PtBeSi in C222$_1$, no. 20 | r²SCAN | crystal density: 9.60 g cm⁻³ | energy relative to the most stable decomposition products: 15 meV atom⁻¹ | N(E$_F$): 0.36 per eV per atom
Ca$_4$Ga$_2$As$_2$S$_3$ in P-6m2, no. 187 | r²SCAN | crystal density: 3.55 g cm⁻³ | energy relative to the most stable decomposition products: 31 meV atom⁻¹ | atomisation energy per atom: 4.26 eV/atom
HfNbCo3Ga in R3m | r²SCAN | crystal density: 10.14 g cm⁻³ | atomisation energy per atom: 5.22 eV/atom | N(E$_F$): 0.892 per eV per atom
Ga4SeS3 in P3m1 | r²SCAN+rVV10 | crystal density: 4.22 g cm⁻³ | energy relative to the most stable decomposition products: 16 meV atom⁻¹ | atomisation energy per atom: 3.74 eV/atom
NaYNi₂O₄ in P4/mmm, #123 | r²SCAN | crystal density: 5.51 g cm⁻³ | atomisation energy per atom: 5.22 eV/atom | N(E$_F$): 0.195 per eV per atom
Y$_2$Pt$_2$Tl in P4/mbm, no. 127 | r²SCAN | crystal density: 11.54 g cm⁻³ | energy relative to the most stable decomposition products: -7 meV atom⁻¹ | atomisation energy per atom: 5.42 eV/atom | N(E$_F$): 0.54 per eV per atom
lithium fluoride in P4/mmm, no. 123 | r²SCAN | crystal density: 1.71 g cm⁻³ | energy relative to the most stable decomposition products: 54 meV atom⁻¹ | atomisation energy per atom: 4.35 eV/atom; vs experimental value: LiF (Fm-3m): density = 2.64 g/cm³ (single crystal, 295.4 K), cohesive energy = 4.35 eV per atom (single crystal)
InTa$_2$Se$_4$ in Imm2, no. 44 | r²SCAN+rVV10 | crystal density: 7.72 g cm⁻³ | atomisation energy per atom: 5.13 eV/atom | N(E$_F$): 0.37 per eV per atom
Co$_2$UO$_6$ in P-31m, no. 162 | r²SCAN | crystal density: 8.08 g cm⁻³ | energy relative to the most stable decomposition products: 21 meV atom⁻¹ | atomisation energy per atom: 5.70 eV/atom
Rb$_2$SrP$_2$O$_7$ in C2/c, no. 15 | r²SCAN | crystal density: 3.68 g cm⁻³ | energy relative to the most stable decomposition products: -23 meV atom⁻¹ | atomisation energy per atom: 5.22 eV/atom
RbTiF₅ in C2/m, #12 | r²SCAN | crystal density: 3.49 g cm⁻³ | energy relative to the most stable decomposition products: 44 meV atom⁻¹ | atomisation energy per atom: 4.96 eV/atom
Na$_{15}$Sn$_4$ in I-43d, no. 220 | r²SCAN | crystal density: 2.44 g cm⁻³ | energy relative to the most stable decomposition products: -27 meV atom⁻¹ | atomisation energy per atom: 1.75 eV/atom | N(E$_F$): 0.56 per eV per atom
CsSnH3 in Cm | r²SCAN+rVV10 | crystal density: 3.46 g cm⁻³ | energy relative to the most stable decomposition products: 50 meV atom⁻¹ | atomisation energy per atom: 2.39 eV/atom
Li$_4$(BH$_4$)Cl$_3$ in P31c, no. 159 | PBEsol | crystal density: 1.50 g cm⁻³
Cd3Ti4S8Cl6 in C2/m | r²SCAN+D4 | crystal density: 3.60 g cm⁻³ | energy relative to the most stable decomposition products: 42 meV atom⁻¹
Ba$_2$AuGa in R3m, no. 160 | r²SCAN | crystal density: 5.43 g cm⁻³ | atomisation energy per atom: 3.17 eV/atom | N(E$_F$): 0.637 per eV per atom